| crystal | symmetry | method | remark | Rb₂HfCl₄Br₂–Cs₂HfCl₄Br₂ mixing energy (I4/mmm endmembers as reference) [meV/atom] |
|---|---|---|---|---|
| CsRbHfCl4Br2 | I-4m2 | HSE06 hybrid DFT | doubtful: the cell and its end members may not have kept one structure | 1.641 |